[r²SCAN+U] Na2HgNiF6 in #14: net moment = 0.00 μB per atom
[r2SCAN] CoNiPt6 in P4/mmm: states at Fermi level with spin-orbit coupling = 1.12 per eV per atom, cohesive energy with spin-orbit coupling = 5.11 eV/atom
[r²SCAN + SOC] NaOH·H2O in #61: valence spin splitting = 0.00 meV, valence spin splitting coefficient α = 0.00 eV Å, conduction spin splitting = 0.00 meV, conduction spin splitting coefficient α = 0.00 eV Å
[r2SCAN] CsRe(CN)3 in #225: field gradient Vzz (C) = -5.32 ×10²¹ V/m², field gradient's asymmetry (C) = 0.00, field gradient Vzz (N) = -3.52 ×10²¹ V/m², field gradient's asymmetry (N) = 0.01, quadrupole coupling size (N) = 1.74 MHz, highest NQR line (N) = 1.31 MHz